Simulation summary

α-cristobalite SiO2 (101) slab, OCH3 coverage 4.9 nm⁻², etch step (*O)3Si(OCH3) + HF(g) + NH3(g) → (*O)3SiF + CH3OH(g) + NH3(g) (HF replacing OCH3, with NH3 as the proton's relay), 1.63 nm² slab model by r2SCAN+rVV10 (remark: not checked against measurements) → co-adsorption energy of the two reactant molecules (negative if bound) -1.15 eV, reaction energy ΔEr (free reactants → free products) -0.28 eV, energy change on forming the adsorbed products from the separated reactants -1.11 eV, desorption energy E_des of both gas-phase products 0.83 eV
β-Si3N4(0001) with Cl and NH coverages of 6.0 and 6.0 nm⁻², etch step (*N)2(*NH)SiCl + HCl(g) + H2O(g) → (*N)(*NH)SiCl2 + *NH + H2O(g) (HCl breaking the Si-N back bond (to *N), with H2O as the proton's relay), 1.50 nm² slab model by HSE06-D3(BJ)//r2SCAN+rVV10 with a CCSD(T) cluster correction (remark: not checked against measurements) → co-adsorption energy of the two reactant molecules (negative if bound) -0.47 eV